Calculated properties

Formula, Case, Method, Result
elementary step CH2CHCCHCHCHC* + * → CHCHCCHCHCHC* + H* on Rh(111), -, rev-vdW-DF2, "dTS(C-H), breaking bond 1.59 Å; abs(ν_imag) at the TS, rigid slab 762 1/cm; net Bader charge of the adsorbate at the transition state -0.66 e; zero-point vibrational energy correction to the forward reaction barrier -0.14 eV"
the reaction MoO2(acac)2* → MoO2(CH3C(O)CHC(CH2)O)(acac)* + H* on Mo(321), acac: acetylacetonate, rev-vdW-DF2, "dTS(C-H), breaking bond 1.40 Å; abs(ν_imag) at the TS, rigid slab 899 1/cm; net Bader charge of the adsorbate at the transition state -3.30 e; zero-point vibrational energy correction to the forward reaction barrier -0.11 eV"
*CH3C(CH2)C(CH3)CHO + *O → *CH3C(CH)C(CH3)CHO + *OH on Ru(10-15), -, rev-vdW-DF2, "dTS(C-H), breaking bond 1.50 Å; dTS(H-O), forming bond 1.25 Å; abs(ν_imag) at the TS, rigid slab 1598 1/cm; net Bader charge of the adsorbate at the transition state -1.29 e; zero-point vibrational energy correction to the forward reaction barrier -0.17 eV"
the reaction cyclo[CCH(O)CH2CH2CHCHCH2CH2]* → cyclo[CCH(O)CH2CH2CCHCH2CH2]* + H* on Ir(111), -, rev-vdW-DF2, "dTS(C-H), breaking bond 1.44 Å; abs(ν_imag) at the TS, rigid slab 501 1/cm; net Bader charge of the adsorbate at the transition state -0.66 e; zero-point vibrational energy correction to the forward reaction barrier -0.08 eV"
elementary step CH3CH* + * → CH3C* + H* on Ni(111), -, rev-vdW-DF2, "dTS(C-H), breaking bond 1.58 Å; abs(ν_imag) at the TS, rigid slab 700 1/cm; net Bader charge of the adsorbate at the transition state -0.30 e; zero-point vibrational energy correction to the forward reaction barrier -0.10 eV"
"HCHO* dissociation to HCO* + H* on Si-terminated RhSi(011), a MnP-type structure indexed with b < a < c", -, rev-vdW-DF2, "dTS(C-H), breaking bond 1.59 Å; abs(ν_imag) at the TS, rigid slab 917 1/cm; net Bader charge of the adsorbate at the transition state -1.12 e; zero-point vibrational energy correction to the forward reaction barrier -0.13 eV"